Relaxed structures from a DFT study of Re on In's site in In3AlAs4 (P-43m)

They can include metastable forms and reference structures, such as a clean host or a free molecule. Learned potentials proposed many of the starting structures, and made any amorphous part.

A periodic cell (Al6As24In17Re, charge +4), relaxed in r2SCAN+rVV10 with forces of up to 0.12 eV/Å left:
48
Lattice="-5.9727 -5.9727 5.9727 -5.9727 5.9727 5.9727 -5.9727 0 -11.9455" pbc="T T T"
As -7.249 1.611 -7.557
In -8.914 -2.906 -6.018
Al -11.892 -0.002 -5.986
Al -5.878 -0.002 -5.967
In -8.999 3.067 -5.931
As -7.343 -1.411 -4.571
As -10.494 1.402 -4.551
As -4.546 1.476 -4.547
As -13.367 4.528 -4.533
As -10.661 -4.359 -4.39
As -13.239 -1.558 -4.379
Re -11.934 -2.967 -2.982
In -8.906 -0.009 -3.039
In -2.975 0.009 -2.981
In -11.935 2.967 -2.998
In -14.988 0.005 -2.924
In -5.98 2.967 -2.938
As -10.656 -1.542 -1.564
As -4.527 -1.42 -1.442
As -13.385 1.423 -1.427
As -7.418 1.396 -1.413
As -10.52 4.53 -1.448
In -8.905 -3.033 -0.001
Al -12.002 0 0.014
Al -5.965 -0.015 -0.009
Al -0.087 0.006 -0.004
In -8.949 2.98 0.004
As -7.404 -1.419 1.406
As -10.48 1.377 1.387
As -7.415 4.544 1.44
As -13.37 -1.426 1.458
As -4.585 1.451 1.465
In -5.955 -2.993 2.928
In -3.011 -0.021 2.91
In -11.863 2.971 2.941
In -8.961 -0.041 2.993
In -6.047 2.965 3.028
In -14.892 -0.014 3.065
As -7.385 -4.484 4.543
As -4.544 -1.424 4.522
As -13.321 1.46 4.513
As -10.517 -1.427 4.567
As -7.436 1.379 4.587
As -4.605 4.56 4.573
In -9.017 -3.039 5.964
Al -11.958 -0.017 5.978
In -8.977 2.98 5.965
As -10.501 1.394 7.384

A periodic cell (Al6As24In17Re, charge +2, atomic moments summing to 1.7 μB), relaxed in r2SCAN+rVV10:
48
Lattice="-5.9727 -5.9727 5.9727 -5.9727 5.9727 5.9727 -5.9727 0 -11.9455" pbc="T T T"
As -7.29 1.562 -7.522
As -10.548 4.573 -7.355
In -8.949 -2.939 -5.99
Al -11.898 -0.007 -5.968
Al -5.904 0.029 -5.993
In -8.965 3.034 -5.956
As -7.37 -1.404 -4.587
As -10.497 1.427 -4.547
As -4.541 1.456 -4.531
As -10.632 -4.404 -4.417
As -13.26 -1.549 -4.424
Re -11.947 -2.973 -2.981
In -8.936 -0.016 -3.031
In -2.984 -0.004 -2.987
In -11.94 2.995 -2.989
In -5.981 2.982 -2.956
In -14.947 -0.013 -2.938
As -10.632 -1.545 -1.544
As -4.537 -1.434 -1.44
As -13.386 1.435 -1.425
As -7.422 1.399 -1.43
As -10.505 4.533 -1.429
In -8.935 -3.033 -0.009
Al -11.991 -0.005 -0.004
Al -5.973 -0.013 -0.01
Al -0.069 0.032 0.021
In -8.942 2.975 0.007
As -7.412 -1.434 1.405
As -10.497 1.387 1.396
As -4.579 1.439 1.449
As -7.402 4.536 1.441
As -13.383 -1.411 1.455
In -2.982 0.013 2.938
In -11.906 2.986 2.941
In -5.956 -2.993 2.951
In -14.932 0.017 3.036
In -8.955 -0.024 2.986
In -6.001 2.986 3.03
As -7.4 -4.515 4.528
As -4.533 -1.414 4.523
As -13.331 1.442 4.524
As -10.502 -1.432 4.566
As -7.411 1.387 4.576
In -8.98 -3.033 5.977
Al -11.945 -0.013 5.983
In -8.97 2.974 5.961
As -10.489 1.397 7.4
As -7.41 4.531 7.402

A periodic cell (Al6As24In17Re), relaxed in r2SCAN+rVV10:
48
Lattice="-5.9727 -5.9727 5.9727 -5.9727 5.9727 5.9727 -5.9727 0 -11.9455" pbc="T T T"
In -8.92 0.022 -8.951
As -7.289 1.544 -7.506
As -10.498 -1.415 -7.406
In -8.973 -2.983 -5.955
Al -5.94 0.029 -5.994
In -8.923 2.991 -5.974
Al -11.959 -5.942 -5.929
Al -11.914 -0.03 -5.931
As -7.387 -1.41 -4.571
As -10.489 1.431 -4.539
As -4.526 1.434 -4.525
As -13.373 4.531 -4.536
As -10.616 -4.42 -4.414
As -13.245 -1.563 -4.413
Re -11.938 -2.993 -2.972
In -14.892 -0.042 -2.969
In -8.971 -0.041 -2.989
In -2.975 -0.013 -2.977
In -11.933 2.988 -2.976
In -5.97 2.979 -2.965
As -10.626 -1.559 -1.543
As -16.482 -1.405 -1.38
As -4.539 -1.447 -1.43
As -13.377 1.432 -1.413
As -7.413 1.4 -1.43
As -10.496 4.535 -1.415
In -8.97 -3 -0.028
Al -11.955 -0.03 -0.021
Al -5.969 -0.013 0.005
In -8.942 2.969 0.013
As -7.409 -1.449 1.418
As -10.503 1.39 1.415
As -4.545 1.42 1.443
As -13.373 -1.414 1.455
As -7.384 4.521 1.454
In -5.951 -2.995 2.982
In -14.951 0.027 2.996
In -8.948 -0.023 2.995
In -11.94 2.975 2.96
In -5.95 2.976 3.035
As -7.395 -4.539 4.543
As -13.349 1.42 4.55
As -10.491 -1.446 4.573
As -7.39 1.39 4.576
In -8.928 -3 6.012
Al -11.932 -0.014 5.992
In -8.955 2.968 5.975
As -10.482 1.398 7.42

A periodic cell (Al6As24In17Re, atomic moments summing to 1.6 μB), relaxed in r2SCAN+rVV10:
48
Lattice="-5.9727 -5.9727 5.9727 -5.9727 5.9727 5.9727 -5.9727 0 -11.9455" pbc="T T T"
In -8.89 0.048 -8.946
As -10.482 -1.411 -7.426
As -7.298 1.576 -7.437
Al -11.946 -5.942 -5.97
In -8.944 -2.992 -6.011
Al -5.957 0.039 -5.964
Al -11.915 -0.046 -5.95
In -8.955 2.978 -5.92
As -7.401 -1.425 -4.57
As -10.6 -4.413 -4.502
As -10.513 1.4 -4.518
As -4.535 1.443 -4.51
As -13.356 4.55 -4.542
As -13.208 -1.588 -4.436
Re -11.919 -3.043 -2.977
In -14.873 -0.081 -2.984
In -8.996 -0.083 -2.971
In -2.976 -0.011 -2.98
In -11.935 2.986 -2.976
In -5.979 2.989 -2.949
As -10.668 -1.572 -1.5
As -16.469 -1.427 -1.388
As -4.538 -1.44 -1.425
As -13.357 1.403 -1.432
As -7.427 1.392 -1.436
As -10.515 4.553 -1.41
In -8.968 -3.006 -0.013
Al -11.955 -0.034 0.011
Al -5.967 -0.002 0.003
In -8.944 2.981 0.002
As -7.409 -1.433 1.416
As -10.502 1.409 1.42
As -4.537 1.423 1.447
As -7.383 4.526 1.447
As -13.39 -1.412 1.476
In -5.943 -2.984 2.966
In -14.978 0.047 2.993
In -8.947 -0.004 2.997
In -11.941 2.984 2.966
In -5.953 2.977 3.028
As -7.39 -4.529 4.525
As -13.359 1.425 4.543
As -10.491 -1.431 4.577
As -7.388 1.399 4.58
In -8.93 -3.007 6.001
Al -11.934 -0.002 5.992
In -8.952 2.979 5.985
As -10.471 1.393 7.425

A periodic cell (Al6As24In17Re, charge -2), relaxed in r2SCAN+rVV10:
48
Lattice="-5.9727 -5.9727 5.9727 -5.9727 5.9727 5.9727 -5.9727 0 -11.9455" pbc="T T T"
In -8.944 0.004 -8.964
As -7.426 1.41 -7.325
In -9.015 -3.07 -5.971
Al -11.94 -0.033 -5.958
In -8.961 3.035 -5.961
Al -11.936 -5.893 -5.946
Al -5.977 -0.026 -5.934
As -7.439 -1.462 -4.563
As -10.501 1.423 -4.56
As -4.547 1.441 -4.547
As -10.697 -4.35 -4.396
As -13.132 -1.602 -4.423
In -14.833 -0.079 -3.072
In -9.033 -0.087 -2.959
In -2.994 -0.004 -3.003
In -11.94 2.965 -2.998
Re -12.138 -3.162 -2.875
As -10.729 -1.651 -1.657
As -4.568 -1.441 -1.454
As -13.372 1.408 -1.459
As -7.417 1.422 -1.472
As -16.473 -1.358 -1.421
As -10.523 4.549 -1.434
In -9.037 -2.958 -0.103
Al -11.934 -0.076 -0.102
Al -5.975 0.032 -0.016
In -8.955 2.98 -0.025
As -13.38 -1.382 1.439
As -7.43 -1.429 1.365
As -10.525 1.392 1.374
As -4.527 1.451 1.423
As -7.389 4.534 1.42
In -15.014 0.071 2.934
In -11.985 2.952 2.949
In -11.947 -2.964 2.986
In -5.981 -2.979 2.953
In -8.946 0.018 2.955
In -5.944 3.005 3.015
As -7.426 -4.532 4.518
As -10.483 -1.415 4.549
As -4.547 -1.438 4.522
As -13.389 1.406 4.545
As -7.398 1.426 4.545
In -8.888 -2.924 6.02
Al -11.934 0.008 5.963
In -8.966 2.999 5.959
As -10.492 1.416 7.402
As -7.391 4.551 7.384

A periodic cell (Al6As24In17Re, charge -2, atomic moments summing to 1.3 μB), relaxed in r2SCAN+rVV10:
48
Lattice="-5.9727 -5.9727 5.9727 -5.9727 5.9727 5.9727 -5.9727 0 -11.9455" pbc="T T T"
As -7.391 -1.41 -10.507
In -8.893 0.065 -8.907
As -10.486 -1.401 -7.398
As -7.263 1.548 -7.448
Al -11.947 -0.018 -5.953
Al -5.985 0.012 -5.965
In -8.925 2.942 -5.977
Al -11.909 -5.928 -5.938
In -8.982 -3.031 -5.95
As -13.263 -1.518 -4.468
As -7.412 -1.436 -4.547
As -10.516 1.415 -4.53
As -4.522 1.428 -4.542
As -10.622 -4.4 -4.421
Re -12.022 -3.012 -3.027
In -14.883 -0.04 -3.023
In -2.979 -0.002 -2.985
In -11.941 2.978 -2.976
In -9.03 -0.093 -2.948
As -10.704 -1.625 -1.582
As -7.415 1.404 -1.452
As -16.456 -1.408 -1.397
As -4.551 -1.432 -1.43
As -13.371 1.412 -1.428
As -10.513 4.56 -1.427
In -9.002 -2.94 -0.056
Al -11.945 -0.07 -0.054
Al -5.972 0.017 0.011
In -8.955 2.983 -0.02
As -13.386 -1.425 1.435
As -7.414 -1.419 1.424
As -10.522 1.406 1.396
As -4.519 1.436 1.432
As -7.389 4.535 1.427
In -14.97 0.051 2.945
In -11.945 -2.988 2.974
In -5.959 -2.956 2.993
In -8.954 0.024 2.986
In -11.961 2.967 2.972
In -5.934 3.007 3.006
As -7.389 -4.543 4.539
As -10.508 -1.424 4.547
As -7.392 1.445 4.549
As -13.381 1.423 4.551
In -8.916 -2.958 5.993
Al -11.937 0.014 5.972
In -8.954 3 5.988
As -10.511 1.438 7.416

A periodic cell (Al6As24In17Re, charge -4), relaxed in r2SCAN+rVV10:
48
Lattice="-5.9727 -5.9727 5.9727 -5.9727 5.9727 5.9727 -5.9727 0 -11.9455" pbc="T T T"
In -8.917 0.029 -8.877
As -10.492 -1.442 -7.377
As -7.243 1.439 -7.442
In -8.839 2.934 -6.035
Al -11.91 -5.935 -5.924
In -9.047 -3.128 -5.884
Al -6.004 -0.068 -5.934
As -13.233 -1.422 -4.555
As -10.454 1.418 -4.583
As -4.536 1.416 -4.579
As -7.454 -1.484 -4.531
As -10.799 -4.344 -4.337
Re -12.242 -2.984 -3.04
In -14.856 -0.028 -3.04
In -3.026 -0.017 -2.997
In -11.934 2.939 -3.019
In -9.07 -0.132 -2.916
As -10.816 -1.686 -1.664
As -7.393 1.399 -1.473
As -4.588 -1.467 -1.436
As -16.421 -1.396 -1.402
As -13.366 1.422 -1.418
As -10.525 4.527 -1.435
In -9.03 -2.908 -0.129
Al -11.957 -0.099 -0.082
Al -5.983 0.013 0.011
In -8.945 2.96 -0.037
As -13.394 -1.412 1.441
As -7.438 -1.41 1.416
As -1.44 -1.421 1.433
As -10.52 1.381 1.383
As -4.511 1.424 1.438
As -7.4 4.563 1.397
In -15.043 0.075 2.898
In -11.921 -2.968 2.972
In -6.005 -2.944 3.003
In -8.949 0.036 3
In -11.995 2.922 2.958
In -5.911 3.063 2.966
As -7.401 -4.599 4.524
As -13.4 1.383 4.542
As -7.374 1.501 4.507
As -10.463 -1.441 4.578
Al -5.934 0.042 5.927
In -8.848 -2.995 6.033
Al -11.914 0.023 5.95
In -8.97 2.987 5.986
As -10.537 1.446 7.433

A periodic cell (Al6As24In17Re, charge -4, atomic moments summing to 1.3 μB), relaxed in r2SCAN+rVV10:
48
Lattice="-5.9727 -5.9727 5.9727 -5.9727 5.9727 5.9727 -5.9727 0 -11.9455" pbc="T T T"
In -8.906 -0.012 -8.887
As -10.528 -1.44 -7.382
As -7.28 1.414 -7.423
In -8.86 2.94 -6.024
In -9.066 -3.132 -5.909
Al -6.024 -0.074 -5.922
As -10.473 1.422 -4.559
As -4.543 1.405 -4.571
As -13.213 -1.456 -4.54
As -7.487 -1.482 -4.523
As -13.363 4.537 -4.548
As -10.805 -4.369 -4.364
In -14.829 -0.033 -3.051
Re -12.223 -3.024 -3.012
In -6.04 -3.019 -2.984
In -3.006 -0.007 -2.993
In -11.928 2.95 -2.988
In -9.075 -0.109 -2.881
As -10.814 -1.682 -1.665
As -7.39 1.433 -1.454
As -16.419 -1.413 -1.436
As -4.584 -1.432 -1.429
As -13.351 1.406 -1.417
As -10.515 4.552 -1.434
In -9.058 -2.914 -0.127
Al -11.882 -0.082 -0.087
Al -17.851 0.016 0.027
Al -5.973 0.041 0.021
In -8.959 2.978 -0.021
As -13.348 -1.422 1.409
As -7.435 -1.409 1.404
As -10.532 1.425 1.417
As -4.481 1.425 1.437
As -7.389 4.55 1.414
In -15.025 0.056 2.85
In -11.926 -2.975 2.962
In -6 -2.953 2.983
In -8.954 0.039 2.985
In -5.908 3.024 2.964
As -7.391 -4.586 4.526
As -13.424 1.384 4.543
As -7.392 1.497 4.51
As -10.485 -1.429 4.552
Al -11.935 0.02 5.945
In -8.852 -2.959 6.01
Al -5.964 0.045 5.95
In -8.976 3.004 5.982
As -10.53 1.438 7.417

A periodic cell (Al6As24In17Re, charge -3, atomic moments summing to 0.6 μB), relaxed in r2SCAN+rVV10:
48
Lattice="-5.9727 -5.9727 5.9727 -5.9727 5.9727 5.9727 -5.9727 0 -11.9455" pbc="T T T"
In -8.93 0.027 -8.924
As -10.5 -1.438 -7.395
As -7.354 1.423 -7.353
Al -11.948 -0.029 -5.965
In -8.936 2.986 -5.991
Al -11.929 -5.913 -5.94
In -9.018 -3.106 -5.94
Al -5.994 -0.049 -5.918
As -10.496 1.404 -4.56
As -4.541 1.426 -4.556
As -13.184 -1.573 -4.468
As -7.448 -1.483 -4.539
As -10.727 -4.361 -4.377
In -3.002 -0.012 -2.999
In -11.941 2.947 -3.001
Re -12.164 -3.111 -2.933
In -9.051 -0.115 -2.929
As -10.756 -1.686 -1.647
As -13.376 1.393 -1.457
As -7.41 1.416 -1.47
As -16.465 -1.378 -1.419
As -4.577 -1.447 -1.443
As -10.533 4.545 -1.435
In -9.028 -2.927 -0.092
Al -11.949 -0.099 -0.099
Al -5.977 0.03 0.001
In -8.962 2.974 -0.035
As -13.401 -1.401 1.433
As -7.421 -1.411 1.403
As -1.427 -1.42 1.428
As -10.537 1.388 1.371
As -4.52 1.445 1.43
As -7.397 4.534 1.412
In -15.023 0.075 2.925
In -11.949 -2.97 2.968
In -5.984 -2.961 2.986
In -8.954 0.036 2.967
In -11.99 2.934 2.965
In -5.943 3.013 3.003
As -7.422 -4.554 4.526
As -10.497 -1.416 4.541
As -7.399 1.449 4.543
As -13.402 1.399 4.555
In -8.9 -2.934 6.004
Al -11.935 0.01 5.962
In -8.972 3 5.977
As -10.521 1.431 7.414
In -8.88 -0.075 8.861

A periodic cell (Al6As24In17Re, charge -3, atomic moments summing to 1.9 μB), relaxed in r2SCAN+rVV10:
48
Lattice="-5.9727 -5.9727 5.9727 -5.9727 5.9727 5.9727 -5.9727 0 -11.9455" pbc="T T T"
In -8.921 0.011 -8.882
As -7.261 1.515 -7.523
Al -6.027 -0.005 -5.997
In -8.902 2.91 -6.036
In -9.036 -3.058 -5.923
Al -11.978 -0.025 -5.936
As -10.514 1.418 -4.557
As -4.549 1.406 -4.565
As -7.452 -1.436 -4.549
As -10.685 -4.454 -4.439
As -13.236 -1.544 -4.442
Re -11.967 -2.998 -3.004
In -6.027 -2.992 -2.993
In -2.999 -0.008 -2.996
In -11.954 2.961 -2.993
In -9.037 -0.058 -2.938
As -10.693 -1.558 -1.564
As -7.401 1.428 -1.45
As -16.456 -1.44 -1.437
As -4.571 -1.434 -1.432
As -13.392 1.421 -1.426
As -10.526 4.545 -1.442
In -9.036 -2.941 -0.074
Al -11.928 -0.029 -0.053
Al -17.886 -0.01 0.011
Al -5.982 0.017 0.012
In -8.967 2.984 -0.021
As -13.374 -1.436 1.391
As -7.427 -1.429 1.417
As -1.441 -1.433 1.429
As -10.534 1.437 1.424
As -4.509 1.409 1.424
As -7.396 4.537 1.417
In -14.99 0.017 2.891
In -11.946 -2.979 2.954
In -5.993 -2.979 2.997
In -8.968 0.018 2.981
In -5.934 2.983 2.971
As -7.412 -4.573 4.544
As -10.517 -1.43 4.54
As -13.424 1.41 4.53
As -7.396 1.44 4.531
As -4.566 -1.434 4.564
Al -11.956 0.018 5.947
In -8.901 -2.946 6.015
In -8.969 2.983 5.972
As -10.535 1.43 7.405
In -8.901 -0.051 8.901

A periodic cell (Al6As24In17Re, charge -1, atomic moments summing to 0.7 μB), relaxed in r2SCAN+rVV10:
48
Lattice="-5.9727 -5.9727 5.9727 -5.9727 5.9727 5.9727 -5.9727 0 -11.9455" pbc="T T T"
As -7.386 -1.419 -10.51
In -8.9 0.045 -8.928
As -10.494 -1.41 -7.415
As -7.314 1.567 -7.443
Al -11.93 -5.937 -5.956
In -8.955 -3.002 -5.998
Al -5.972 0.04 -5.971
Al -11.928 -0.051 -5.925
In -8.943 2.967 -5.93
As -7.41 -1.418 -4.566
As -10.582 -4.412 -4.487
As -10.514 1.409 -4.516
As -4.528 1.434 -4.517
As -13.198 -1.6 -4.407
Re -11.93 -3.074 -2.98
In -14.858 -0.078 -3.002
In -9.009 -0.081 -2.954
In -2.975 -0.014 -2.978
In -11.935 2.985 -2.974
In -5.968 2.989 -2.961
As -10.678 -1.595 -1.545
As -16.458 -1.418 -1.388
As -4.544 -1.443 -1.424
As -13.356 1.409 -1.432
As -7.421 1.403 -1.439
As -10.512 4.558 -1.413
In -8.995 -2.978 -0.035
Al -11.94 -0.047 -0.022
Al -5.971 0.005 0.007
In -8.948 2.983 0.001
As -7.414 -1.436 1.415
As -10.508 1.407 1.417
As -4.53 1.423 1.439
As -7.378 4.525 1.447
As -13.377 -1.412 1.462
In -5.953 -2.984 2.978
In -14.967 0.046 2.975
In -8.947 0.001 2.995
In -11.956 2.982 2.965
In -5.936 2.978 3.029
As -7.395 -4.538 4.534
As -10.486 -1.432 4.577
As -13.365 1.424 4.555
As -7.384 1.402 4.579
In -8.905 -2.978 6.021
Al -11.93 0.005 5.988
In -8.949 2.981 5.987
As -10.477 1.404 7.429

A periodic cell (Al6As24In17Re, charge -1, atomic moments summing to 2.3 μB), relaxed in r2SCAN+rVV10 with forces of up to 0.13 eV/Å left:
48
Lattice="-5.9727 -5.9727 5.9727 -5.9727 5.9727 5.9727 -5.9727 0 -11.9455" pbc="T T T"
In -8.856 0.018 -8.906
As -7.206 1.462 -7.425
Al -11.918 0.033 -5.983
In -8.852 2.948 -5.99
Al -11.91 5.922 -6.005
In -9.042 -3.021 -5.937
Al -5.985 -0.049 -5.917
As -10.481 1.449 -4.555
As -13.356 4.526 -4.552
As -10.683 -4.512 -4.498
As -13.15 -1.471 -4.478
As -7.461 -1.455 -4.508
As -4.538 1.413 -4.523
Re -11.938 -3.011 -2.982
In -5.998 -2.996 -2.966
In -14.829 -0.043 -3.02
In -2.973 -0.007 -2.975
In -11.935 2.971 -2.975
In -5.957 2.982 -2.961
In -9.043 -0.047 -2.935
As -10.729 -1.477 -1.48
As -16.405 -1.457 -1.443
As -4.545 -1.433 -1.42
As -13.39 1.448 -1.398
As -7.403 1.401 -1.428
As -10.515 4.528 -1.401
In -9.045 -2.964 -0.057
Al -11.959 0.027 0.032
Al -5.957 0.007 0.023
In -8.94 2.973 0.007
As -7.423 -1.448 1.404
As -4.48 1.412 1.443
As -7.38 4.535 1.439
As -13.364 -1.413 1.471
As -10.503 1.438 1.462
In -5.963 -2.984 2.978
In -15.008 0.018 2.956
In -8.949 -0.018 2.996
In -5.922 2.979 2.983
As -7.377 -4.556 4.544
As -4.535 -1.407 4.528
As -7.393 1.442 4.526
As -10.48 -1.446 4.588
As -13.41 1.414 4.55
In -8.852 -2.964 6.041
Al -11.943 0.008 5.975
In -8.959 2.975 5.981
As -10.495 1.406 7.42

A periodic cell (Al6As24In17Re, charge +1, atomic moments summing to 0.9 μB), relaxed in r2SCAN+rVV10:
48
Lattice="-5.9727 -5.9727 5.9727 -5.9727 5.9727 5.9727 -5.9727 0 -11.9455" pbc="T T T"
As -7.286 1.546 -7.526
As -10.535 4.571 -7.358
In -8.957 -2.966 -5.975
Al -11.909 -0.021 -5.955
Al -5.918 0.034 -6.011
In -8.946 3.011 -5.979
As -7.368 -1.408 -4.593
As -10.489 1.426 -4.552
As -4.53 1.448 -4.54
As -10.629 -4.417 -4.418
As -13.253 -1.551 -4.427
Re -11.947 -2.98 -2.985
In -14.924 -0.032 -2.958
In -8.946 -0.034 -3.022
In -2.978 -0.002 -2.99
In -11.934 2.992 -2.992
In -5.971 2.982 -2.972
As -10.625 -1.553 -1.556
As -4.536 -1.437 -1.444
As -13.38 1.431 -1.428
As -7.414 1.4 -1.442
As -10.493 4.534 -1.434
In -8.944 -3.021 -0.032
Al -11.964 -0.023 -0.027
Al -5.97 -0.012 -0.013
Al -0.041 0.038 0.033
In -8.937 2.972 0.001
As -13.372 -1.417 1.438
As -7.409 -1.44 1.401
As -10.498 1.389 1.394
As -4.566 1.428 1.443
As -7.392 4.533 1.438
In -11.916 2.983 2.938
In -5.954 -2.991 2.961
In -14.934 0.02 3.001
In -8.95 -0.021 2.983
In -2.968 0.014 2.961
In -5.979 2.985 3.026
As -7.399 -4.522 4.531
As -4.529 -1.42 4.53
As -13.334 1.429 4.521
As -10.494 -1.437 4.563
As -7.398 1.389 4.569
In -8.959 -3.019 5.993
Al -11.936 -0.011 5.98
In -8.964 2.971 5.96
As -10.485 1.399 7.404
As -7.408 4.531 7.399

A periodic cell (Al6As24In17Re, charge +1, atomic moments summing to 2.4 μB), relaxed in r2SCAN+rVV10:
48
Lattice="-5.9727 -5.9727 5.9727 -5.9727 5.9727 5.9727 -5.9727 0 -11.9455" pbc="T T T"
In -8.875 0.066 -8.998
As -7.279 1.591 -7.445
As -10.497 4.531 -7.391
In -8.94 -2.971 -6.04
Al -11.889 -0.029 -5.995
Al -5.941 0.032 -5.956
In -8.961 3 -5.918
As -7.407 -1.423 -4.579
As -13.348 4.548 -4.565
As -10.629 -4.415 -4.543
As -13.209 -1.582 -4.488
As -10.511 1.401 -4.533
As -4.547 1.449 -4.508
Re -11.903 -3.013 -2.99
In -14.874 -0.077 -2.989
In -9.002 -0.079 -2.989
In -2.98 -0.016 -2.993
In -11.936 2.991 -2.991
In -6.002 2.984 -2.948
As -10.679 -1.548 -1.455
As -4.535 -1.439 -1.434
As -13.362 1.407 -1.444
As -7.441 1.378 -1.437
As -10.526 4.554 -1.42
In -8.958 -3.011 0.014
Al -11.987 -0.005 0.041
Al -5.965 -0.008 -0.009
In -8.949 2.981 -0.01
As -7.402 -1.426 1.415
As -10.502 1.416 1.416
As -4.536 1.436 1.422
As -7.393 4.526 1.43
As -13.414 -1.398 1.489
In -5.927 -2.986 2.939
In -8.954 -0.008 2.989
In -14.995 0.067 3.013
In -11.934 2.991 2.96
In -5.968 2.97 3.002
As -7.38 -4.528 4.492
As -4.487 -1.396 4.481
As -13.365 1.445 4.538
As -10.506 -1.429 4.556
As -7.394 1.398 4.567
Al -5.99 -5.964 5.924
In -8.942 -3.019 5.946
Al -11.944 -0.005 5.976
In -8.954 2.977 5.972
As -10.464 1.38 7.403

A periodic cell (Al6As24In17Re, charge +3, atomic moments summing to 0.9 μB), relaxed in r2SCAN+rVV10:
48
Lattice="-5.9727 -5.9727 5.9727 -5.9727 5.9727 5.9727 -5.9727 0 -11.9455" pbc="T T T"
As -7.246 1.565 -7.534
In -8.917 -2.937 -6.001
Al -11.892 -0.006 -5.981
Al -5.876 0.019 -5.992
In -8.985 3.038 -5.955
As -7.341 -1.412 -4.595
As -10.493 1.405 -4.547
As -4.535 1.468 -4.542
As -13.378 4.529 -4.535
As -10.666 -4.401 -4.413
As -13.228 -1.555 -4.416
Re -11.942 -2.974 -2.985
In -8.906 -0.022 -3.045
In -2.977 0.003 -2.988
In -11.934 2.982 -2.996
In -5.978 2.97 -2.952
In -14.974 -0.018 -2.932
As -10.651 -1.551 -1.557
As -4.53 -1.425 -1.44
As -13.379 1.415 -1.436
As -7.416 1.392 -1.426
As -10.5 4.531 -1.449
In -8.908 -3.038 -0.007
Al -11.986 -0.004 0.002
Al -5.966 -0.017 -0.009
Al -0.085 0.026 0.014
In -8.936 2.976 0.002
As -13.368 -1.429 1.44
As -7.403 -1.43 1.406
As -10.491 1.386 1.388
As -7.402 4.541 1.436
As -4.586 1.44 1.458
In -5.952 -2.996 2.944
In -2.999 -0.003 2.93
In -11.883 2.985 2.94
In -14.9 -0.001 3.035
In -8.956 -0.027 2.985
In -6.019 2.982 3.026
As -7.397 -4.499 4.536
As -4.535 -1.43 4.531
As -13.318 1.445 4.509
As -10.508 -1.429 4.561
As -7.412 1.384 4.579
As -4.596 4.565 4.591
In -9.005 -3.039 5.97
Al -11.947 -0.017 5.978
In -8.974 2.975 5.96
As -10.492 1.393 7.391

A periodic cell (Al12As48In35Re, charge +2, atomic moments summing to 1.7 μB), relaxed in r2SCAN+rVV10:
96
Lattice="5.9727 11.9455 5.9727 5.9727 5.9727 -11.9455 -5.9727 11.9455 -5.9727" pbc="T T T"
As 1.307 19.48 -16.36
In 2.989 17.926 -14.884
As 4.553 13.348 -13.355
As 1.424 16.471 -13.379
As 4.519 25.302 -13.361
Al 0.047 17.933 -11.959
In 3.006 14.931 -11.934
In 2.997 20.866 -11.936
As -1.419 16.514 -10.55
As 1.439 13.363 -10.517
As 7.395 13.396 -10.509
As 4.545 16.506 -10.516
As 1.418 19.36 -10.502
As 4.525 22.47 -10.524
As 7.394 25.311 -10.517
As 4.654 10.396 -10.389
Re 5.968 8.97 -8.96
In 0.001 14.947 -8.954
In 5.974 14.961 -8.955
In 2.994 17.926 -8.952
In 8.948 17.925 -8.966
In 5.971 20.904 -8.957
In 2.974 23.89 -8.954
In 5.967 26.856 -8.96
In 2.974 11.958 -8.908
As 4.66 7.537 -7.53
As 7.285 10.389 -7.528
As 1.392 10.524 -7.4
As -1.462 13.381 -7.39
As 4.549 13.396 -7.404
As 1.425 16.506 -7.398
As 7.401 16.507 -7.397
As 4.538 19.363 -7.395
As 1.427 22.47 -7.391
As 7.419 22.475 -7.389
As 4.544 25.31 -7.4
In 2.977 9.015 -5.972
Al 5.927 11.936 -5.986
Al -0.019 11.964 -5.956
In 2.977 14.948 -5.965
In 8.937 14.931 -5.981
In -2.983 14.986 -5.969
Al 0.008 17.941 -5.963
Al 5.961 17.922 -5.981
Al 11.891 17.934 -5.957
In 2.978 20.912 -5.965
In 8.945 20.866 -5.98
Al 5.966 23.883 -5.965
In 2.993 26.876 -5.981
As 1.443 7.404 -4.567
As 7.397 13.342 -4.574
As -1.46 10.529 -4.539
As 4.549 10.518 -4.53
As 1.429 13.378 -4.546
As -1.408 16.493 -4.535
As 4.544 16.5 -4.547
As 10.513 16.476 -4.538
As 1.424 19.367 -4.524
As 7.374 19.362 -4.539
As 4.528 22.475 -4.539
In -2.977 5.973 -2.997
In 3.006 5.991 -2.992
In 0.007 8.967 -2.979
In 5.974 8.969 -2.961
In 2.987 11.968 -2.979
In 0.026 14.941 -2.98
In 5.98 14.934 -3.013
In 2.983 17.924 -2.987
In 8.951 17.929 -3.033
In -0.023 20.914 -2.968
In 5.938 20.913 -2.986
In 2.96 23.894 -2.986
As 1.426 4.547 -1.449
As 4.544 7.408 -1.417
As 1.433 10.526 -1.425
As -1.407 13.385 -1.431
As 4.559 13.39 -1.434
As 1.435 16.499 -1.425
As 7.426 16.504 -1.441
As 4.533 19.353 -1.426
As 1.408 22.49 -1.392
Al 0.05 5.968 0.011
In 2.998 8.977 0.003
Al 0.011 11.95 0.01
Al 5.972 11.953 -0.002
In 2.994 14.94 -0.009
Al -0.003 17.907 -0.001
Al 5.975 17.924 -0.02
In 2.969 20.901 0
As 4.548 10.533 1.437
As 1.433 13.392 1.426
As 7.401 13.384 1.42
As 4.552 16.502 1.412
In 2.991 5.981 2.946
In 5.97 14.94 2.96
As 4.549 13.39 4.53
